First-principles data

gas-phase dissociative electron attachment e⁻ + TaCl3(NMe2) → TaCl3 + NMe2⁻ by ωB97M-V//ωB97X-D3(BJ) (remark: not checked against measurements; a ground state's spin is unsure; spin-contaminated) => thermochemical threshold at 0 K 3.23 eV
Ta [Im-3m], C migration by the interstitial mechanism by r²SCAN (remark: this method missed its lab check on diffusivities) => activation barrier for 3D migration neglecting zero-point vibrational energy 1.55 eV, zero-point-corrected energy barrier to three-dimensional migration 1.51 eV